DFT results

Crystal	Space group	Theory	Energy of formation [eV/atom]
CuCd3Os4O13F	#8	r2SCAN+U	-1.30
La2BN3	#59	r2SCAN meta-GGA	-1.48
TiNb2O5	#194	r2SCAN+U	-2.63
Mg3W5Ag2	#67	r2SCAN meta-GGA	0.02
Cu5O4	#2	HSE06 hybrid DFT	-0.57
BaCo2C2	#127	r2SCAN meta-GGA	0.19
AuHfTiO5	#2	r2SCAN+U	-2.69
YSc2Ge	#11	r2SCAN meta-GGA	-0.53